Formula & Symmetry & Method & Result \\
\hline
CrSBr & Pmmn & r2SCAN+rVV10, averaged at 300 K & ⟨mh*⟩ 1.06 m0 \\
Rb3PdC2F & P4/mmm & r2SCAN+rVV10 & theoretical Kane energy EP of the lowest direct interband transition 0.00 eV \\
W9Al2Si & P42/mmc & time-dependent LDA & main peak position of the TDDFT energy-loss function 23.7 eV \\
TaScSe₂S₂ & C2/m & vdW-DF3-opt2 & volume per atom 22 A^3/atom \\
In₃Mg₃N₂ & P-3m1 & DFT (r2SCAN) & mass per unit volume 5.22 g/cm3; energy of cohesion 3.17 eV per atom; density of states at the Fermi level 0.268 per eV per atom \\
Y₂HS₂ & P4/nmm & r2SCAN+rVV10 & total magnetic moment per atom 0.0 μB/atom \\
NiLi₂N & P6/mmm & r2SCAN+rVV10 & formation energy -0.4 eV per atom \\
Nb₂CN & I4₁/amd & DFT (r2SCAN) & mass per unit volume 7.97 g/cm3; formation energy ΔEcp relative to the most competing phases 90 meV atom⁻¹; energy of cohesion 7.22 eV per atom; density of states at the Fermi level 0.43 per eV per atom \\